C on Al's site next to interstitial H in alpha-Al2O3 (R-3c) (in its lowest form at each charge) was studied in DFT-r2SCAN (remark: not checked against measurements), where its lowest principal value of the elastic dipole (positive if it expands the crystal) (charge 0) equals -3.7 eV, its middle principal value of the elastic dipole (positive if it expands the crystal) (charge 0) equals -3.7 eV and its highest principal value of the elastic dipole (positive if it expands the crystal) (charge 0) equals 15.0 eV.
Within r2SCAN+rVV10, a Ti atom (bonded to 4 Br, and to 2 Si and 2 Ti of the surface) of intact adsorbed TiBr4 on bare C54-TiSi2(001) (coverage 0.64 per nm²) (remark: the thin slab distorts; the surface is metastable, as it has a lower form; partly dissociated, with a bond stretched by over 18%) is found to have a shortest bond length Ti-Br of 2.52 Å, a longest bond length Ti-Br of 2.87 Å, a bond length Ti-Si (to the surface) of 2.47 Å, a bond length Ti-Ti (to the surface) of 3.10 Å and a height above the adsorbate-free surface's top heavy atom of 2.0 Å.
the aqueous conversion of [Ce(C4H5NO4)(H2O)6]⁺ (tricapped trigonal prismatic, doublet, ligand bound by 1 amine N and 2 carboxyl O) to [Ce(C4H6NO4)(OH)(H2O)6]⁺ (square antiprismatic, doublet, ligand bound by 1 carboxyl O, protonated at amine N) (balanced by liquid water; ligand, in any protonation state: L-aspartate) was studied in r2SCAN-D4/SMD//B3LYP-D4 with no outer waters (remark: not checked against measurements; Ce's f orbital was held fixed, which can move it by several kJ/mol), where its standard Gibbs energy change at 25 °C equals 14.2 kJ/mol.
Within r2SCAN+rVV10, the band of the umbrella of CH3 bonded to C (mixed with the antisymmetric deformation of CH3 bonded to C; the higher in wavenumber of 2 such; one mode per cell) at the reacting site after the step ZnEt2 → ZnEt* + Et* on adsorbate-free Mo(110) (1.1 nm² cell) (remark: such values missed their lab check in r2SCAN+rVV10; the product may have lower forms) is found to have a harmonic wavenumber of 1570 cm-1 and a harmonic wavenumber with D in place of H of 1160 cm-1.